{"formula": "a-HfO2 with a surface OH coverage of 6.7 per nm²", "case": "reaction [C8H17S]* + Hf(NMe2)4 → NMe2* + [C8H17S]Hf(NMe2)3 (Hf(NMe2)4 = tetrakis(dimethylamido)hafnium) at a full inhibitor layer of 1-octanethiol (bound by OctSH + OH* → C8H17S* + H2O; 4.2 per nm²), 1.19 nm² cell, gas at 10 Pa", "xc": "transition-state theory on HSE06-D3(BJ)//r²SCAN+rVV10", "remark": "not checked against measurements; a higher saddle may lie on the way; from a constrained structure, not a true saddle; one patch of a glass that a learned potential made; with estimated vibrations", "Arrhenius Ea of the reaction from the adsorbed state at 250 °C [eV]": 2.82, "base-10 logarithm of the unimolecular rate constant from the adsorbed state in s⁻¹ at 250 °C": -19.7, "decadic logarithm of the reaction probability per incident molecule at 250 °C": -33.7}
{"formula": "clean TiN(100)", "case": "GaCl3 adsorbed on a full inhibitor layer of butanethiol (bound by BuSH → C4H9S* + ½ H2; 5.6 per nm²), less one molecule per cell,, 1.78 nm² cell", "xc": "rev-vdW-DF2//r²SCAN+rVV10", "remark": "not checked against measurements; the reference layer relaxed to a lower form", "ΔE_ads for the molecularly adsorbed state (negative = stable) [eV]": -0.42}
{"formula": "SiO2 (amorphous, dried, strained exposed Si, 1.4 free OH/nm²)", "case": "reaction O-H* + Hf(MeCp)2Me(OMe) → O-Hf(MeCp)2(OMe)* + CH4 (Hf(MeCp)2Me(OMe) = methoxo(methyl)bis(methylcyclopentadienyl)hafnium), 1.45 nm² cell", "xc": "r²SCAN+rVV10", "remark": "not checked against measurements; one patch of a glass that a learned potential made; the slab has a lower form", "reaction energy with the products still adsorbed, referenced to the separated reactants [eV]": -2.64, "overall reaction energy, separated reactants to separated products [eV]": -2.50, "energy of the separated products relative to the separated reactants, with surface annealing [eV]": -2.68, "ΔE_des (gaseous product) [eV]": 0.14}
{"formula": "bare W(110)", "case": "bis(cyclopentadienyl)dihydridomolybdenum adsorbed on a full inhibitor layer of butanethiol (bound by BuSH → C4H9S* + ½ H2; 6.1 per nm²), less one molecule per cell,, 1.48 nm² cell, gas at 10 Pa", "xc": "transition-state theory on rev-vdW-DF2//r²SCAN+rVV10", "remark": "not checked against measurements; the reference layer relaxed to a lower form; with estimated vibrations", "log10 of the fractional coverage of physisorbed or chemisorbed intact molecules in equilibrium with the gas at 250 °C, not counting reactions": -9.5}